Simulation summary

Q: What does r2SCAN on HSE06 geometries give for Sc on Hf's site next to Sr on Hf's site in HfZrO4 (Pc) (polar orthorhombic phase, Hf and Zr in alternate (001) planes, charge 0, spin 1/2, about C1 symmetry, nucleus: Zr with 7 O at 2.01 to 2.29 Å, 4.04 Å from the atom with the most spin) (remark: a lower, rearranged state exists)?
A: The ⁹¹Zr nuclear quadrupole coupling constant (NQCC) is 24.0 MHz and the atomic spin population (Voronoi partitioning) is 0.009 electrons.

Q: What does hybrid DFT (HSE06) give for an O vacancy defect in tetragonal zirconium silicate (ZrSiO4) (I4_1/amd, tetragonal) (charge +1, spin 1/2, about Cs symmetry, nucleus: Zr with 7 O at 2.03 to 2.27 Å, 3.78 Å from the atom with the most spin) (remark: this charge is never the stable one)?
A: The ⁹¹Zr nuclear quadrupole coupling constant (NQCC) is -53.9 MHz, the EFG asymmetry parameter η is 0.24, the atomic spin population (Voronoi partitioning) is 0.073 electrons, the integrated s spin density inside the atomic PAW sphere is 0.004 electrons, the PAW-sphere p spin population of the atom is 0.002 electrons and the integrated d spin density inside the atomic PAW sphere is 0.018 electrons.

Task: estimate the PBEsol on HSE06 geometries result for a substitutional Zr impurity at the Hf site complexed with a substitutional Y impurity at the Hf site in monoclinic hafnia (charge +1, spin 1, about C1 symmetry, nucleus: Zr with 7 O at 2.00 to 2.27 Å, part of the defect, 3.65 Å from the atom with the most spin) (remark: the sign means little, as η is near 1).
Answer: ⁹¹Zr nuclear quadrupole coupling constant (NQCC) -27.0 MHz

Q: What does r2SCAN on HSE06 geometries give for a substitutional Y impurity at the Zr site complexed with a substitutional F impurity at the O site in monoclinic zirconium dioxide (P2_1/c, monoclinic) (charge +1, spin 1/2, on the O site with 3 Zr at a mean 2.09 Å, about C1 symmetry, nucleus: Zr with 7 O at 2.05 to 2.28 Å, 2.18 Å from the atom with the most spin)?
A: The ⁹¹Zr nuclear quadrupole coupling constant (NQCC) is 18.0 MHz and the atomic spin population (Voronoi partitioning) is -0.015 electrons.